First-principles data

| compound | case | functional | remark | core-level Ga 2p binding-energy shift (relative to its element's mean in the defect-free film) [eV] |
|---|---|---|---|---|
| low-density amorphous InGaZnO$_4$ (5.53 g/cm³) | Ga atom (neighbours O at 1.79, 1.86, 1.91 and 1.92 Å; nearest metal Zn at 2.84 Å), pristine structure from quench run 6 | r2SCAN ΔSCF | not checked against measurements; a learned potential made the glass | 0.27 |